Computed values

An ordered monolayer of the amine C4H11N (R-NH2 → RNH2*, R = butyl) on (110) face of bare copper (areal density 5.58 nm⁻², 1-molecule supercell) was studied in rev-vdW-DF2 (remark: not checked against measurements), where its Φ<sub>bare</sub> equals 4.73 eV.
Within r2SCAN, Cr on Sn's site in rutile SnO2 [P42/mnm] (net spin 1 μB at charge +1 and 2 μB at charge 0) (remark: the spin is unsure; such values missed their lab check) is found to have a full width at half maximum of the emission band at 0 K for electron capture at charge +1 of 0.48 eV.
The [010] step on the (100) surface of W (wolfram) [Im-3m] (no reconstruction, monolayer-high, from the (301) vicinal surface with 4.7 Å wide terraces) was studied in PBEsol (remark: the same calculation in r2SCAN+rVV10 missed its lab check; not converged with the slab's thickness or the k-mesh; the unreconstructed terrace may be unstable against steps), where its E<sub>step</sub> per period along the step equals -21 meV and its formation energy per unit length of step edge equals -6.6 meV/Å.
Within HSE06, a complex of Ti on the Al site and Be on the Al site in w-aluminium nitride (q = -1, S = 1/2, approximate Cs symmetry) is found to have a net spin magnetization summed over all Al sites of 0.05 electrons, a net spin magnetization summed over all Be sites of 0.00 electrons, a net spin magnetization summed over all N sites of 0.07 electrons and a net spin magnetization summed over all Ti sites of 0.88 electrons.